Calculated properties

| Crystal | Symmetry | Case | Theory | Remark | Ballistic conductance normalised by that of the bare film for the same transport direction |
|---|---|---|---|---|---|
| Rh | Fm-3m | free-standing 1.1 nm thick (111) film, thickness: 5 atomic layers, top-side adsorbate: ordered Cl at 8 atoms/nm², temperature: 300 K, transport direction: [10-1] | PBEsol on rescaled r2SCAN geometries | not checked against measurements; the adsorbed atoms are so close that they probably repel and overlap; for the clean film: functionals differ widely on its moments | 0.811 |